DFT results

formula & space group & case & method & remark & result \\
\hline
BaIrAlO6(11-20) & P312 & film 10.1 angstroms in thickness & TM & doubtful: it includes the strain energy of another functional's geometry & surface energy 0.80 J/m2 \\
Ca2PtAu & P4/mmm & - & MACE-MPA-0 (machine-learned potential) & - & bulk modulus 56 GPa \\
Sc3Pd2Zn3 & P-62m & neutral Sc vacancy defect, 24-atom supercell, elemental reference states & HSE06 & doubtful: it includes the strain energy of another functional's geometry & formation energy 2.50 eV \\
K2AgAuS2(100) & C2/m & film 12.1 angstroms in thickness & HSE06 & - & calculated smallest direct gap 2.929 eV \\
Sr3Ca3As4P2 & P-62m & neutral Sr vacancy defect, supercell size: 36 atoms & HSE06 & - & calculated widest gap near the Fermi level 0.577 eV; calculated gap between filled and empty levels 0.000 eV \\
Sr2HfTiO6 & C2/m & Sc substituting for Ti, 1 in 4 & MACE-MPA-0 (machine-learned potential) & - & substitution energy 0.84 eV \\
ScCu6O8 & Fm-3m & neutral O vacancy defect, supercell size: 30 atoms & r2SCAN & - & mean outward shift of the defect site's first shell of neighbours -0.096 Å; largest shift of a host atom 0.206 Å \\
KLi7O4 & P-43m & - & HSE06+BSE & - & binding energy of the lowest direct exciton 1.117 eV; energy of the lowest bright exciton 4.701 eV; refractive index at 589 nm with excitons 1.822 \\
Sr2MgGa3Al4 & C222 & Ca incorporated on the Sr sublattice, on 1 of 6 sublattice sites & BEEF-vdW & doubtful: it includes the strain energy of another functional's geometry & substitution energy 0.20 eV \\
Zr2TaS6 & C2/m & free-standing 2D crystal, thickness 1 layer & r²SCAN+D3(BJ) & doubtful & work function 5.31 eV \\
In3GaSe4 & R3m & - & PBEsol+D3 & - & calculated gap between filled and empty levels 0.000 eV \\
In4Ga3P2As5 & R3m & neutral native P interstitial, supercell size: 42 atoms & r²SCAN+D4 & - & calculated gap between filled and empty levels 0.000 eV \\